First-principles data

r2SCAN predicts that t-sodium thiophosphate has a density of 2.22 g cm⁻³, an energy relative to the most stable decomposition products of -46 meV/atom and an energy of cohesion of 3.36 eV atom⁻¹. In the lab, Na3PS4 (cubic, I-43m) shows a density of 2.2 g/cm³ (approximate value).